DFT results

Tm5S7 (C2/m) | r2SCAN meta-GGA | absorption of a small sphere in water (400 to 700 nm) 2.9 μm²/μm³ | absorption of a small sphere in water (700 to 1350 nm) 11 μm²/μm³
AgK2PS4 (P-1) | HSE06 hybrid DFT | calculated least direct gap 3.47 eV | calculated band gap with spin-orbit coupling 3.42 eV
La2Pd3AgSi4 (P-4m2) | r2SCAN meta-GGA | field gradient Vzz (La) 4.04 ×10²¹ V/m² | field gradient's asymmetry (La) 0.38 | quadrupole coupling size (La) 20.1 MHz | highest NQR line (La) 4.25 MHz | field gradient Vzz (Ag) -1.76 ×10²¹ V/m² | field gradient's asymmetry (Ag) 0.00
Al5FeTi (P4/mmm) | r2SCAN meta-GGA | magnetic moment 0.00 μB per atom
CrMn3S6 (R-3) | r2SCAN meta-GGA | magnetisation 0.96 T | spin polarisation at Fermi level 100 %
InAgF5 (Immm) | r2SCAN meta-GGA | mean Bader basin volume (Ag) 16.5 Å³ | mean Bader basin volume (In) 10.9 Å³ | mean Bader basin volume (F) 16.3 Å³
Y3TaPt12 (P4/mmm) | r2SCAN meta-GGA | plasma frequency 3.40 eV | rms Fermi velocity 4.23 ×10⁵ m/s | resistivity times mean free path 20.8 ×10⁻¹⁶ Ω m² | lowest plasma frequency 3.37 eV | highest plasma frequency 3.42 eV | resistivity times mean free path along best axis 20.3 ×10⁻¹⁶ Ω m²
Zr3S (I-4) | r2SCAN meta-GGA | permittivity at 633 nm (ε1) -0.82 | permittivity at 633 nm (ε2) 25